First-principles data

## melt-quenched amorphous InGaZnO₄ (quench rate 3 K/ps), Ga atom (bonded to 4 O; 2.43 Å from the defect) at interstitial H (charge -1; as a hydroxyl; nearest metals Ga at 2.4 Å, Zn at 2.5 Å, Zn at 2.6 Å, In at 2.7 Å and In at 2.8 Å)
r2SCAN results
remark: not checked against measurements; a learned potential made the glass; metals trap two of the electrons, and in HSE06 such forms are almost never as stable as charge +1; includes a lasting rearrangement of the glass; without the cell's charged background, about 0.2 eV higher per unit of positive charge; with the core hole its sign may differ
initial-state Ga 1s core-level shift (CLS) from the mean Ga binding energy in the defect-free film: 0.30 eV
ΔEB(Ga 1s, initial state) with respect to the same site in the defect-free cell: 0.13 eV